Calculated properties

Zr (zirconium) [P6_3/mmc, #194], fluorine hopping between interstitial positions, along the slowest axis, only weakly anisotropic
functional: r²SCAN + harmonic transition-state theory
remark: not checked against measurements
log10 of the diffusivity in m²/s (100 °C): -24.3
log10 of the diffusivity in m²/s (400 °C): -16.3
log10 of the diffusivity in m²/s (800 °C): -12.6
activation energy of diffusion (Arrhenius slope at 400 °C): 1.33 eV
log10 of the diffusion prefactor D0 in m²/s (400 °C): -6.4

gaseous nHexNH2, name: hexylamine
functional: binary-encounter-Bethe (BEB) theory on G0W0 levels//ωB97X-D3(BJ)
remark: not checked against measurements
total electron-impact ionization cross section at 10 eV: 0.0491 Å²
total electron-impact ionization cross section at 12 eV: 0.387 Å²
total electron-impact ionization cross section at 15 eV: 2.41 Å²
total electron-impact ionization cross section at 20 eV: 6.92 Å²
total electron-impact ionization cross section at 30 eV: 13.7 Å²
total electron-impact ionization cross section at 50 eV: 19.2 Å²

α-aluminum(III) oxide [R-3c, #167], Ru_i center, charge +3, spin 1/2, about C1 symmetry, nucleus: Ru with 6 O at 1.93 to 2.07 Å and 1 Al at 2.26 Å, part of the defect and with the most spin
functional: r²SCAN on HSE06 geometries
remark: transition-metal guests' couplings missed their lab check; the orbital term is left out, and may be large
isotropic ¹⁰¹Ru hyperfine coupling a: 89.5 MHz
axial ¹⁰¹Ru hyperfine coupling b (A∥ = a + 2b): 29.1 MHz

As dangling bond (backed by one Al, one Ga and one In) with added OH near the interface of Al2O3 on As-terminated In0.5Ga0.5As(001), depth 1.1 Å in the In0.5Ga0.5As, upper As-terminated (001) face against Al2O3, interface 1
functional: DFT-HSE06
remark: one site in one model; the site was built around H, so may be tight; a lower structure may be missing; the passivant doesn't stay bonded at the defect; the defect moves or rebonds away from this site; not checked against measurements
binding energy (positive if bound) relative to a free OH radical (charge 0 before and after): 4.07 eV
binding energy (positive if bound) relative to a free OH radical (Fermi level at the VBM of In0.5Ga0.5As): 3.51 eV
binding energy (positive if bound) relative to a free OH radical (Fermi level at mid-gap of In0.5Ga0.5As): 3.77 eV
binding energy (positive if bound) relative to a free OH radical (Fermi level at the CBM of In0.5Ga0.5As): 4.03 eV